Calculated properties

| formula | symmetry | case | method | result |
|---|---|---|---|---|
| cubic InNdSr2 | Fm-3m, #225 | - | PBE | DOS near E_F (about ±0.2 eV) 2.347 states/eV per atom; average band velocity magnitude at E_F 1.060 10⁵ m/s; spin polarization ratio near the Fermi energy 71.11 %; maximum atom-resolved spin moment 3.458 μ_B |
| hexagonal HgMgNa2 | P63/mmc, #194 | - | RPBE | DOS near E_F (about ±0.2 eV) 0.505 states/eV per atom; Voigt–Reuss–Hill shear modulus 5.99 GPa; Hill-averaged Young's modulus 16.01 GPa; second-order elastic constant C11 26.90 GPa; second-order elastic constant C12 18.60 GPa; second-order elastic constant C13 8.93 GPa |
| hexagonal WNbTe4 | P-6m2, #187 | (0001)-plane biaxial strain: +1% | optB88-vdW | DOS near E_F (about ±0.2 eV) 0.555 states/eV per atom |
| Bi2PtSnO6 | R-3 | - | PBEsol | DOS near E_F (about ±0.2 eV) 0.278 states/eV per atom |